Calculated properties

compound, case, functional, ¹⁴N A-tensor eigenvalue of smallest magnitude [MHz], intermediate-magnitude principal value of the ¹⁴N hyperfine tensor [MHz], largest-magnitude principal value of the ¹⁴N hyperfine tensor [MHz], core contribution to A_iso(¹⁴N) [MHz]
2H-AlN, "C–vacancy defect pair (C_N–V_N), charge +3, spin 1/2, about Cs symmetry, nucleus: N with 4 Al at 1.80 to 1.92 Å, 3.1 Å from the atom with the most spin, mean of 2 alike", HSE06, -0.67, -0.70, 2.05, -0.76